Formula & Symmetry & System & Functional & Remark & Result \\
\hline
the gas-phase ion-pair formation e⁻ + SnEtCl → SnEt⁺ + Cl⁻ + e⁻ & - & - & ωB97M-V//ωB97X-D3(BJ) & not checked against measurements & thermodynamic threshold energy at 0 K 7.07 eV \\
bare TiN(100) & - & reaction [C4H10O3Si]H* + Ru(EtCp)2 → [C4H10O3Si]Ru(EtCp)* + EtCpH (Ru(EtCp)2 = bis(ethylcyclopentadienyl)ruthenium) at a full inhibitor layer of butyltrihydroxysilane (bound by Si(nBu)(OH)3 → SiC4H11O3* + ½ H2; 5.6 per nm²), less one molecule per cell,, 1.78 nm² cell & r²SCAN+rVV10 & not checked against measurements; from a constrained structure, not a true saddle & apparent activation energy relative to the separated reactants 5.48 eV; surface reaction barrier starting from the adsorbed state 6.14 eV \\
gas-phase BCl$_2$(NH$_3$) fragmentation yielding BCl$_2$ and NH$_3$ & - & - & PBE0-D3(BJ)//ωB97X-D3(BJ) & not checked against measurements & bond dissociation energy at 0 K 1.17 eV \\
TiSi$_2$ (titanium disilicide) & Cmcm, no. 63 & off-center substitutional F at the Si site, the 4c Si site whose nearest neighbor is Si at 2.51 Å & DFT-r2SCAN & not checked against measurements & formation energy relative to the most stable F site in the extreme Ti-rich limit, where a native defect has zero formation energy 0.28 eV; formation energy relative to the most stable F site in the extreme Si-rich limit, where a native defect has zero formation energy 1.00 eV; relative formation energy of F (most stable site = 0) at chemical potentials midway between the two limits 0.28 eV \\
OH-terminated amorphous HfO$_2$ (6.7 OH nm⁻²) & - & reaction GeH4 → GeH3* + H* (with the H going to the surface's O), 1.19 nm² cell & HSE06-D3(BJ)//r²SCAN+rVV10 & r2SCAN+rVV10 missed its lab check on barriers; one patch of a glass that a learned potential made; other bonds change too & surface reaction barrier starting from the adsorbed state 0.92 eV; apparent activation energy relative to the separated reactants 0.40 eV \\
gas-phase dissociative electron attachment e⁻ + 1,4-C6H4F2 → C6H3F2 (SMILES Fc1[c]cc(F)cc1) + H⁻ & - & parent molecule: 1,4-difluorobenzene & r²SCAN-D4//ωB97X-D3(BJ) & not checked against measurements & thermodynamic threshold energy at 0 K 4.01 eV \\
amorphous In-Ga mixed oxide with a molar In-to-Ga ratio of 1:2 & - & O atom (bonded to 3 In and 1 Ga; 3.31 Å from the defect) at an O vacancy (charge +2; the missing O was bonded to 2 In and 1 Ga; nearest metals Ga at 2.1 Å, In at 2.4 Å, In at 2.7 Å, Ga at 3.0 Å and Ga at 3.4 Å) & DFT-r2SCAN & not checked against measurements; a learned potential made the glass; without the cell's charged background, about 0.2 eV higher per unit of positive charge; with the core hole its sign may differ & initial-state O 1s core-level binding energy shift relative to the O average in the defect-free film -0.16 eV; ΔE$_B$(O 1s, initial state) with respect to the same site in the defect-free cell 0.22 eV \\
Nb-for-Mo substitution in a freestanding monolayer of MoSi$_2$N$_4$ & - & - & r²SCAN+rVV10 & not checked against measurements & E$_f$ (q = 0) relative to bcc Nb and bcc Mo -0.32 eV \\
gaseous AlCl2(NEtMe) & - & name: dichloro(ethylmethylamido)aluminium & CCSD(T)//ωB97X-D3(BJ) & - & ionisation energy (vertical) 8.89 eV \\
a-Al$_2$O$_3$/a-InGaZnO$_4$ stack & - & O atom (bonded to 1 Al at 1.75 Å, 1 Zn at 1.93 Å and 1 In at 2.05 Å; 0.2 Å into the amorphous InGaZnO4 from the interface) in a stack & DFT-HSE06 & one small model of the interface & ground-state IAO charge of O -0.98 e \\
two H sitting in one O vacancy of amorphous In-Ga-Zn oxide having In:Ga:Zn = 1:1:2 & - & - & DFT-r2SCAN & a learned potential made the glass; not checked against measurements; the RPA puts such levels lower in energy & std. dev. of the charge-state transition level ε(+2/0) over sites 0.19 eV; site-to-site standard deviation of the +2/0 thermodynamic transition level, allowing any energy-lowering hop in each charge state 0.23 eV \\
reaction Mo((CH3)3CN)2(CH3)Cl* → Mo((CH3)3CN)2Cl* + CH3* on Mo(110) & - & - & RPBE//rev-vdW-DF2 & this method puts whole depositions too far uphill; a ligand is bound by another atom than usual & reaction energy at infinite separation of the adsorbed species -0.72 eV \\
SiC (silicon carbide) & P6$_3$mc, no. 186 & substitutional Si on the C site at the (6,2) double Shockley stacking fault on the (0001) plane, 4H polytype, Zhdanov numbers counted towards the Si face, charge 0 & r²SCAN (VASP) & - & d$_{min}$(Si–Si) at the site nearest the fault plane 2.143 Å; Si off-site displacement (site nearest the fault plane) 0.01 Å; d$_{min}$(Si–Si) far from the fault 2.146 Å; Si off-site displacement (far from the fault plane) 0.02 Å; defect relaxation volume away from the fault, in the bulk-like region 15.7 Å^3 \\
amorphous phase of InGaZnO$_4$ (270 K/ps quench) & - & O atom (bonded to 1 In and 3 Ga; 2.94 Å from the defect) at interstitial H (charge -1; as H on metal; nearest metals Ga at 1.7 Å, In at 2.3 Å, Ga at 2.5 Å, Ga at 2.6 Å and Zn at 3.1 Å) & LAK on r²SCAN geometries & such values missed their lab check; a learned potential made the glass; usually not the lowest form at this charge & ¹⁷O quadrupole coupling constant (C_Q) 3.23 MHz \\
amorphous InGaZnO_x (In/Ga/Zn molar ratio 1/3/2) & - & Ga atom (bonded to 4 O at 1.81 to 1.91 Å), defect-free, quenched sample 3 & DFT-r2SCAN & such values missed their lab check; a learned potential made the glass & ⁷¹Ga quadrupole coupling C_Q (eQV_zz/h) 17.7 MHz; η$_Q$ 0.23 \\
gas-phase reaction SbH2I → SbH + HI & - & - & r²SCAN-D4//PBE0-D3(BJ) & not checked against measurements & reaction enthalpy change, ΔH$_{rxn}$ (298 K) 172.4 kJ/mol \\
SiHN(CH$_3$)$_2$* → SiN(CH$_3$)$_2$* + H* on Ni/Si-terminated NiSi(111) & - & - & harmonic transition-state theory on RPBE//rev-vdW-DF2 & - & log10 of the forward rate constant in s⁻¹ at 200 °C 7.3; log10 of the forward rate constant in s⁻¹ at 300 °C 8.4; log10 of the forward rate constant in s⁻¹ at 400 °C 9.2; log10 of the reverse rate constant in s⁻¹ at 300 °C, per site at unit coverages 4.3 \\
CoSi$_2$ (cobalt disilicide) & Fm$\bar{3}$m, no. 225 & Mn dopant on a Co site, rich limits set by the pure elements or spontaneous vacancies, ignoring other compounds & RPBE on r²SCAN geometries & not checked against measurements & defect formation energy of dissolved Mn, Co-rich chemical potentials, bulk Mn reference 1.27 eV; defect formation energy of dissolved Mn, Si-rich chemical potentials, bulk Mn reference 0.04 eV \\
Cl-covered Si(001)-2×1 with rebonded SB steps & - & reaction PH3(g) + Cl* → PH2* + HCl(g) (exchange with a surface group; the two bonds swap partners) at a surface Si atom that is rebonded to a step, 4.73 nm² cell & ωB97M-V//r²SCAN+rVV10 & not checked against measurements & reactant adsorption energy (negative if bound) -0.39 eV; reaction energy from separated reactants to separated products 0.48 eV; E$_{rxn}$ with the gaseous product still adsorbed, relative to the separated reactants 0.56 eV \\
rutile TiO$_2$ with 1 Al_Ti and 1 H_i per 8-f.u. cell & - & lowest arrangement found, (001) film at -2% biaxial strain, space group P1 & r²SCAN+rVV10 & not checked against measurements & mean Al–X distance (X = bonded atom) 1.902 Å; length of the shortest bond to any aluminum atom 1.889 Å; effective number of nearest neighbors around Al 6; maximum aluminum offset with respect to its site in the ideal structure 0.03 Å; mean Ti–X distance (X = bonded atom) 1.935 Å; length of the shortest bond to any titanium atom 1.832 Å \\
amorphous SiO2 with 4.1 OH per nm² & - & reaction O-[C3H9Si]* + MoO2Cl2 → O-MoOCl2(O[C3H9Si])* at a full inhibitor layer of (diethylamino)trimethylsilane (bound by SiMe3(NEt2) + H* → SiC3H9* + C4H11N; 2.8 per nm²), 1.45 nm² cell & r²SCAN+rVV10 & not checked against measurements; one patch of a glass that a learned potential made; the slab has a lower form & apparent activation energy relative to the separated reactants 0.82 eV; surface reaction barrier starting from the adsorbed state 1.29 eV; reaction energy from the separated reactants to the adsorbed products -0.33 eV \\
vacant O site near the interface of (001)-oriented monoclinic ZrO$_2$ on amorphous SiO$_2$ & - & 1.5 Å into the monoclinic ZrO2 from interface 1, at a site bonded to 3 Zr & HISS & one site in one model; shallow levels aren't counted; includes a wider rearrangement of the stack & stable charge state (E$_F$ at VBM of monoclinic ZrO$_2$) 2 e; most stable charge state with the Fermi level at the conduction-band minimum of monoclinic ZrO$_2$ -1 e \\
monoclinic (P21/c) ZrO2 with Ga on 6.25% of the cation sites, Sc on 6.25% of the cation sites and compensating vacancies on 3.12% of the O sites & - & stress-free, one quasi-random Zr28Ga2Sc2O62 cell & r²SCAN+rVV10 & not checked against measurements & pseudocubic short-axis length 5.143 Å; length of the middle pseudocubic axis 5.187 Å; maximum pseudocubic lattice parameter 5.284 Å \\
gaseous LaH(OMe)2⁻ & - & doublet, anion of: hydridodimethoxolanthanum & ωB97X-D3(BJ) & - & Hirshfeld charge q(La) 0.18 e; Hirshfeld atomic charge of the terminal H on the La centre -0.33 e; net Hirshfeld charge per methoxo group -0.43 e; spin population (Hirshfeld) of the lanthanum atom 0.95; integrated spin density on the monoatomic H ligand of the central La (Hirshfeld partitioning) 0.01; Hirshfeld spin on each OCH3 ligand 0.02 \\
the gas-phase dissociation FeOBr → FeBr + O & - & - & ωB97M-V//ωB97X-D3(BJ) & not checked against measurements; unsure, as CCSD(T) disagrees; a ground state's spin is unsure & bond dissociation energy at 0 K 4.46 eV \\
vapor-phase conversion of Si(CH$_3$)$_3$(N(CH$_3$)$_2$) to SiH(CH$_3$)$_2$(N(CH$_3$)$_2$) through ligand exchange with Si$_2$H$_6$ (coproduct CH$_3$SiH$_2$SiH$_3$) & - & - & PW6B95-D3(BJ)//ωB97X-D3(BJ) & not checked against measurements & enthalpy barrier at 298 K with respect to the free reactants on the singlet potential energy surface 259.3 kJ/mol \\
reaction of H$_3$O⁺(aq) with the SiCN model cluster Si(CH$_3$)$_3$-NHSiH$_3$ that hydrolyzes the Si–N bond & - & 3 further explicit waters, etchant at 1 mol/L, an alternative to the lowest path found, direct path with no adduct & PBE0-D3(BJ)/SMD//B3LYP-D4 & this method missed its lab check; ωB97M-V's Si-N barriers are far below those from measured etch rates & Gibbs free energy of activation ΔG‡ at 25 °C for the greatest climb from the reactants or any previously reached minimum 36.5 kJ/mol \\
aqueous half-reaction [Co(C4H4O6)(H2O)4]⁺ + e⁻ ⇌ [Co(C4H4O6)(H2O)3] + H2O & - & ligand, in any protonation state: L-tartrate & r²SCAN-D4/SMD//B3LYP-D4 with 12 explicit outer waters & the method's mean absolute error on like measurements is 0.30 V & standard half-cell reduction potential versus SHE 0.73 V \\
an isolated pair of neutral Cu and Nb atoms & - & lowest electronic state found & scalar-relativistic r²SCAN & - & highest occupied molecular orbital (HOMO) energy at r = 2.2 Å -4.05 eV \\
gas-phase dissociative electron attachment e⁻ + VO(OMe) → VO⁻ + OCH3 & - & - & PBE0-D3(BJ)//ωB97X-D3(BJ) & not checked against measurements & thermodynamic threshold energy at 0 K 2.79 eV \\
O-site Cl dopant in amorphous InGaZnO (In/Ga/Zn = 2/3/1) & - & at an O site originally bonded to Ga at 1.87 Å, Ga at 2.04 Å, In at 2.26 Å, In at 2.41 Å & HISS & a learned potential made the glass; not checked against measurements; one site in one model; may include the glass's own relaxation & (+1/-1) level's depth below the conduction band minimum -0.54 eV \\
IrSi & Pnma & free-standing 0.42 nm diameter [001] nanowire, 6 atoms per repeat, as Ir3Si3, 300 K, current along the wire & DFT-r2SCAN & not checked against measurements; partly reconstructed from the ideal cut; magnetic here, unlike the bulk, perhaps spuriously; gapped, so only thermal carriers conduct and the value is very unsure & G$_{ball}$ 0.0032 G₀; ballistic electrical conductance divided by cross-section area 0.0018 ×10¹⁵ S/m²; ballistic conductance per area normalized to the bulk value 0.0057; conductivity relative to bulk at the same constant relaxation time 0.0022 \\